Calculated properties

Within MACE-MPA-0 (machine-learned potential), W3GeSi5 (space group Fmm2) is found to have a bulk modulus of 288 GPa.

InGaC<sub>3</sub>N<sub>6</sub> (space group R3c) was studied in PET-MAD-S 1.6 (machine-learned potential), where its bulk modulus equals 82 GPa.

Within EAM (force field), TiWAl<sub>6</sub> (space group C2/m) (remark: doubtful: it relaxed to a cell whose proportions differ from the given one's by over 8%) is found to have a bulk modulus of 81 GPa.

Within DFT (PBEsol), ScGaAl<sub>2</sub>O<sub>6</sub> (space group R3) is found to have a bulk modulus of 211 GPa.

TaP4 (space group C2/c) was studied in MACE-MPA-0 (machine-learned potential), where its bulk modulus equals 118 GPa.

Within MACE-MPA-0 (machine-learned potential), Sc5Al2N7 (space group C2/m) is found to have a bulk modulus of 218 GPa.

Within MEAM (force field), Mn<sub>2</sub>FeCo (space group Immm) is found to have a bulk modulus of 170 GPa.

Within DFT (PBE), Hg2ZnTe3 (space group Imm2) is found to have a bulk modulus of 37 GPa.

Within PET-OMat-S (machine-learned potential), Bi3SbS2Te4 (space group Cm) (remark: doubtful: it relaxed to a cell whose proportions differ from the given one's by over 8%) is found to have a bulk modulus of 12 GPa.

Bi<sub>4</sub>O<sub>4</sub>Br<sub>3</sub>Cl (space group I4mm) was studied in PBE+D3(BJ), where its bulk modulus equals 42 GPa.

Within SevenNet-0+D3(BJ) (machine-learned potential), Sn<sub>2</sub>GeSe<sub>6</sub> (space group P-31m) is found to have a bulk modulus of 22 GPa.

Au2TlGa3 (space group Fmm2) was studied in PET-OMAD-S (machine-learned potential), where its bulk modulus equals 71 GPa.